Computed values

Formula & Space group & Case & Method & Remark & Result \\
\hline
Zn₂Co₃ReAsS₇ & P4̄3m & (100) slab, non-spin-polarized & r²SCAN & may be polar & surface formation energy 0.93 J/m^2 \\
Sr₂MnN₃ & Cmcm & - & r²SCAN & - & B0 97 GPa \\